crystal  space group  system  theory  result
rhombohedral GeSiCSn  #160  -  PBEsol  mean atomic volume 18.4 Å3/atom
orthorhombic Si9C(100) slab  #44  7.3 Å thick  MACE-MPA-0 (machine-learned potential)  γ_surf 1.12 J/m^2